Calculated properties

crystal	space group	system	method	remark	result
hydroxylated α-cristobalite SiO₂(101) (single silanols, 4.9 OH/nm²)	-	reaction O-H* + Ti(OMe)4 → O-Ti(OMe)3* + MeOH (first ligand exchange), 1.63 nm² surface cell	r²SCAN+rVV10	-	E_HOMO − E_vac of the slab after the reaction step with any gaseous product removed -6.86 eV; post-reaction slab LUMO (vs. vacuum, any volatile product removed) -2.33 eV; outward dipole moment change Δμ per cell after the reaction step, relative to the surface before it, excluding any gas-phase product 0.31 e Å
NH₃(a) → NH₂(a) + H(a) on the Rh(111) surface with a preadsorbed fluorine density of 11.9 atoms/nm²	-	1.01 nm² surface supercell	RPBE//rev-vdW-DF2	any barrier to entering the layer is left out	transition-state energy relative to the gas-phase reactant 1.41 eV
clean W(110) surface	-	O atom (in C3NiO3; bonded to C) of the adsorbed product of the step Ni(CO)4 → Ni(CO)3* + CO*, adsorption density 0.88 nm⁻²	r²SCAN ΔSCF on r²SCAN+rVV10 geometries	its lab check passed, but had no case like this; the product may have lower forms; a charge-transfer final state, so the main line may lie higher	O 1s BE (vs. E_F, one-point calibration to experiment) 532.65 eV
free-standing (110)-cut membrane of rutile-structured SnO₂ (P42/mnm) comprising 4 cationic layers	-	2×1, N-substituted faces, 1 × (2 N in place of 3 O) on each side per 43 Å² cell	r²SCAN+rVV10	not checked against measurements	mean QTAIM charge of the cations in cation plane 1 from the surface (top and bottom averaged) 2.34 e; mean QTAIM charge of the cations in cation plane 2 from the surface (top and bottom averaged) 2.60 e
indium zinc oxide (amorphous, 1 In per 5 Zn)	-	Zn atom (bonded to 4 O at 1.91 to 2.03 Å) (the 2nd highest in coupling of 3 such), quenched structure 4, no defects	HSE06 on r²SCAN geometries	such values missed their lab check; a learned potential made the glass	⁶⁷Zn quadrupolar coupling constant C_Q -18.6 MHz
In1 P1	-	hydrogen interstitial defect (Hᵢ), charge 0, spin 1/2, about C3v symmetry, nucleus: P with 4 In at 2.55 to 2.56 Å, 6.49 Å from the atom with the most spin, mean of 3 alike	DD-PBE0 on HSE06 geometries	this charge is never the stable one; the isotropic part lacks core polarization	isotropic hfcc a(³¹P) 45.7 MHz; b(³¹P) (A∥ = a + 2b) 5.15 MHz
Zn₂SnO₄ (P₄₁₂₂) with 3.12% H substitution for O (1.5×10²¹ cm⁻³)	-	neutral charge state, periodic dopant images, 3 Zn and 1 Sn nearest neighbours, cell held at the pristine r2SCAN lattice, site symmetry 1, SOC neglected	HSE06 on r²SCAN geometries	this method missed its lab check	computed doping-induced band gap change between the host-like band edges 0.145 eV
hydroxylated monoclinic ZrO2(001), with 7.5 bridging OH per nm², after adsorbing 3.7 HCl per nm²	-	1.07 nm² cell	r²SCAN+rVV10	-	mean net atomic charge (Bader) before modification, surface O that gains 1 added H neighbors -1.25 e; post-modification mean Bader charge of surface O bound to 1 added H -1.28 e; mean O–Zr back-bond length before modification, for back bonds that stay intact, surface O bonded to 1 of the added H 1.991 Å; d_bb(O–Zr), mean over intact back bonds, after modification, surface O bonded to 1 added H 2.094 Å
Ga1 In1 O4 Zn1	P2/m, monoclinic	defect pair of a tungsten substitutional on indium and a gallium-on-zinc antisite (W_In–Ga_Zn), cation-ordered structure, In site coordinated by 6 O, average distance 2.19 Å, total magnetic moment 1 μB for q = +3 and 2 μB for q = +2	HISS	the pair isn't bound at some charges; such values missed their lab check	emission FWHM at 0 K for hole capture in charge state +2 0.52 eV
the reaction Ru(cymene)(tmm)* + O* → Ru(CH2C(CH)CH2)(cymene)* + OH* on Ru(0001) precovered with 7.5 O per nm²	-	1.59 nm² cell, cymene: p-cymene, tmm: trimethylenemethane	harmonic transition-state theory on RPBE//rev-vdW-DF2	may be too fast, as any rise to the separated fragments isn't counted	log10(k_f/s⁻¹) at 200 °C, per site at unit coverages 2.2; log10(k_f/s⁻¹) at 300 °C, per site at unit coverages 4.1; log10(k_f/s⁻¹) at 400 °C, per site at unit coverages 5.4
C	Fd-3m	Pd on C's site, charge +1, spin 1/2, about C3v symmetry, nucleus: C with 4 C at 1.52 to 1.55 Å, 5.44 Å from the atom with the most spin, mean of 3 alike	DFT-HSE06	-	carbon-13 contact hyperfine coupling 7.11 MHz; b(¹³C) (where A∥ = a + 2b) 1.00 MHz; site spin magnetisation (Voronoi-cell integration) 0.007 electrons; site-projected net spin of s character (PAW sphere) 0.001 electrons; p-projected spin magnetization within the atom's PAW sphere 0.004 electrons
SiH2CH3 adsorbed on Ru/Si-terminated CsCl-type RuSi(110) precovered with 7.2 Cl per nm²	-	0.97 nm² cell	optB88-vdW//rev-vdW-DF2	the same calculation in rev-vdW-DF2 missed its lab check on clean surfaces; the surface itself rearranges	formation energy relative to CH₄(g), SiH₄(g) and H₂(g) -0.54 eV; ΔΔE_ads vs. clean surface (positive = weaker binding) 0.50 eV
clean monoclinic HfO₂(-111) slab	-	F atom (in F3S; bonded to S) of reacted SF4 (split into F3S (on Hf and O) and F (on Hf)), adsorption density 0.76 nm⁻²	PBEsol ΔSCF on r²SCAN+rVV10 geometries	not checked against measurements; other products may be lower	F 1s core-electron binding-energy shift relative to molecular SF₄ in the gas phase, F bound to S, mean over 4 atoms -1.26 eV
clean Mo(100) surface after uptake of 15.2 Br atoms/nm²	-	surface unit cell of 0.79 nm²	r²SCAN+rVV10	a rebuilt layer, which a real surface needn't reach; r2SCAN+rVV10's magnetism here may be an artefact	number of broken back bonds per cell 13
reaction Al(EtCp)(CH3)* → Al(EtCp)* + CH3* on Al/Ru-terminated RuAl(110)	-	-	optB88-vdW//rev-vdW-DF2	the same calculation in rev-vdW-DF2 missed its lab check; an adsorbate's ring lies on the surface, and has nearly left its metal	transition-state energy relative to the adsorbed reactant 0.57 eV
a-In–Ga–Zn–O with cation ratio In:Ga:Zn = 2:1:3	-	Zn atom (neighbours O at 1.93, 1.96, 2.00 and 2.01 Å; nearest metal Zn at 2.77 Å; 2.16 Å from the defect) at an O vacancy (charge +2; the missing O was bonded to 2 Ga and 2 Zn; nearest metals Ga at 2.1 Å, Zn at 2.2 Å, Zn at 2.4 Å, Ga at 2.4 Å and Zn at 3.2 Å)	r²SCAN ΔSCF	not checked against measurements; a learned potential made the glass; without the cell's charged background, about 0.2 eV higher per unit of positive charge	XPS chemical shift ΔE_b of the Zn 2p level relative to its mean in the defect-free film 0.15 eV
rutile TiO2	P42/mnm	Ru on Ti's site, net spin 2 μB at charge +2 and 3 μB at charge +1	DD-r²SCAN	depends on the cell's size; from an extrapolated curve; such values missed their lab check	E_rel (q = +2, from the q = +1 geometry) 0.69 eV; dimensionless Huang–Rhys coupling constant S for the defect relaxing in charge state +2 from its charge +1 geometry 19
amorphous Ga-Zn oxide (Ga:Zn = 2:1)	-	O atom (bonded to 2 Ga and 1 Zn; 2.87 Å from the defect) at an O vacancy with one H 3.4 Å away (charge +1; as H on metal; the missing O was bonded to 2 Ga and 1 Zn; the metals nearest to the vacant site are Ga at 1.7 Å, Ga at 2.0 Å, Zn at 2.1 Å, Ga at 3.3 Å and Zn at 3.4 Å)	DFT-r2SCAN	not checked against measurements; a learned potential made the glass; without the cell's charged background, about 0.2 eV higher per unit of positive charge; with the core hole its sign may differ	ΔE_B(O 1s, initial state) with respect to the pristine-film O average -0.20 eV; O 1s BE shift (initial state only, same atom, defective minus pristine) -0.30 eV
CH₃C(C)NH₂* dissociation to CH₃C(C)NH* + H* at the (111) surface of platinum	-	-	harmonic transition-state theory on rev-vdW-DF2	this method missed its lab check on barriers	200 °C forward rate constant, log10(k/s⁻¹) 3.6; 300 °C forward rate constant, log10(k/s⁻¹) 5.3; 400 °C forward rate constant, log10(k/s⁻¹) 6.5; lg(k_rev/s⁻¹) at 300 °C, site-normalised, unit coverages 9.3
Nb	-	vacancy-assisted diffusion of substitutional chromium on niobium sites, path: the lowest for long-range travel	DFT-r2SCAN	an unconfirmed saddle; the same calculation in PBEsol missed its lab check	migration volume (positive if pressure raises the barrier) 2.9 Å³; lowest slope of migration energy vs. tensile biaxial strain in the (110) plane among hop orientations -92 meV/%; rate of change of the diffusion barrier with equibiaxial tensile strain in the (110) plane, highest value over orientations 63 meV/%; strain derivative of the migration barrier for uniaxial stress along [100] (tensile strain positive) -9 meV/%
aqueous-phase scission of the tungsten–oxygen bond in WO₂(OH)-OWO₂OH (a molecular model for WO₃) by the F⁻ ion	-	6 additional explicit H₂O, etchant at 1 mol L⁻¹, path starting with binding of the new group at the metal center	B3LYP-D4/C-PCM	this method missed its lab check; the metal has fewer neighbors than in many solids, so may react far more easily than its film; the metal may hold too few waters; ωB97M-V's barriers on metals are below measured ones; forms with a further bridge, which can be much lower, were left out	Gibbs free energy increase at 25 °C between the two points that define the ωB97M-V barrier 43.8 kJ mol⁻¹
HCOOH* → CHOH* + O* on Ir(211) precovered with 9.1 CO/nm²	-	1.09 nm² surface supercell	r²SCAN+rVV10//rev-vdW-DF2	not checked against measurements	reaction energy E_rxn, non-interacting separate adsorbates 1.02 eV
3C-SiC	F-43m, cubic	cobalt interstitial defect (Coᵢ), defect conc. 1E20/cm3, q = +1, 2 unpaired e⁻, excl. free-carrier scattering	HSE06 (partly with r²SCAN force constants) + T-matrix and Boltzmann transport	the same calculation in r2SCAN missed its lab check on dopants that give free carriers; the defect's scattering is probably a little low; leaves out scattering by the defect's spin or reorientation; may not be converged in the phonon mesh; from a small supercell, whose images affect the defect strongly	decrease in the lattice contribution to the thermal conductivity at 300 K 60 %; increase in thermal resistivity at 300 K 2.8 m K/kW
clean c-TaN(100) with a distorted structure	-	surface Ta atom (bonded to 5 N, and to Cl of the adsorbate; 0.6 Å below the adsorbate-free surface's top heavy atom; one of 3 alike) beside intact adsorbed SiHCl3, adsorption density 0.65 nm⁻²	r²SCAN ΔSCF on r²SCAN+rVV10 geometries	its lab check passed, but had no case like this; the thin slab distorts; the surface is metastable, as it has a lower form; partly dissociated, with a bond stretched by over 18%; the slab is probably too thin, so it may be 0.4 eV off; its calibration, in a metal, may not carry over; at best metastable, as a reacted form is lower	Ta 4f7/2 BE (vs. E_F, one-point calibration to experiment) 24.00 eV
aqueous-phase scission of the silicon–oxygen bond in Si(OH)F₂-OSiH₃ (a molecular model for SiO₂) by the F⁻ ion	-	4 extra explicit H2O, [etchant] = 1 M, associative alternative to the lowest pathway found	DLPNO-CCSD(T)/CBS//B3LYP-D4 plus ωB97M-V/SMD solvation	this method missed its lab check; the vibrations don't confirm a saddle	activation free energy at 25 °C (largest rise from the reactants or any earlier minimum) 74.6 kJ mol⁻¹
Al1 Ga1 Sb2	P-4m2, tetragonal	phosphorus substitutional on gallium (P_Ga), ordered alloy	DD-RSH-CAM	-	nearest-neighbor P-Sb distance (charge state +2) 2.60 Å; off-centre displacement of the P atom at charge +2 0.01 Å; nearest-neighbor P-Sb distance (charge state +1) 2.63 Å; off-centre displacement of the P atom at charge +1 0.01 Å; nearest-neighbor P-Sb distance (charge state 0) 2.65 Å; off-centre displacement of the P atom at charge 0 0.04 Å
O1 Zn1	-	defect pair of a lithium interstitial defect and a nitrogen substitutional on oxygen (Liᵢ–N_O), charge +1, spin 1/2, about Cs symmetry, nucleus: O with 4 Zn at 1.94 to 2.01 Å, 3.24 Å from the atom with the most spin, mean of 2 alike	DFT-HSE06	-	¹⁷O isotropic hyperfine coupling constant -5.37 MHz; uniaxial hyperfine constant b of the oxygen-17 nucleus (A∥ = a + 2b) -5.78 MHz; quadrupolar coupling constant χ of oxygen-17 -0.68 MHz; electric field gradient asymmetry parameter 0.16; site spin magnetisation (Voronoi-cell integration) 0.031 electrons; site-projected net spin of s character (PAW sphere) 0.001 electrons
gas-phase protolysis MoCp2Cl2 + N2H4 → Mo(NH2NH)CpCl2 + CpH	-	-	r²SCAN-D4//ωB97X-D3(BJ)	the same calculation in ωB97M-V missed its lab check on activation energies; a far lower saddle may exist	enthalpy of the activated complex at 298 K relative to the separated-reactant asymptote (triplet route, elementary step 2 of 2) 32.2 kJ mol⁻¹
the reaction SiH2Cl2* → SiHCl2* + H* on Si-terminated NiSi2(111) precovered with 8.7 Cl per nm²	-	1.15 nm² cell	harmonic transition-state theory on r²SCAN+rVV10//rev-vdW-DF2	the same calculation in rev-vdW-DF2 missed its lab check on clean surfaces' barriers; the surface itself rearranges; an adsorbed state may be short-lived	lg(k_rev/s⁻¹) at 300 °C, site-normalised, unit coverages 4.6
reactant complex of the gas-phase protolysis Ti(N(CH3)2)2Cl2 + CH3OH → Ti(N(CH3)2)2(CH3O)Cl + HCl	-	spin singlet	r²SCAN-D4//ωB97X-D3(BJ)	not checked against measurements	relative enthalpy at 298 K (vs. separated reactants) -38.8 kJ mol⁻¹
Hf1 O4 Zr1	Pc, monoclinic	defect pair of a tantalum substitutional on hafnium and a carbon substitutional on oxygen (Ta_Hf–C_O), chemically ordered alloy, most stable configuration at every charge state	DD-r²SCAN	not checked against measurements	V_rel (q = +3, E_F = VBM) 4.0 Å³; ΔV_rel (q = +3, E_F = E_C) 10.5 Å³; formation energy shift per percent of tensile biaxial (001) strain, q = +3, at E_F = E_V -92 meV/%; dE_f/dε (uniaxial stress ∥ [100], tensile ε > 0, q = +3, E_F = E_VBM) -47 meV/%
a perfect crystal of fcc Cu	-	pulled normal to (-1-15) at 0 K with the lateral lattice held and no shear, in its smallest cell, which allows no slip	DFT-PBEsol	not checked against measurements	theoretical tensile strength (peak normal stress) 25.6 GPa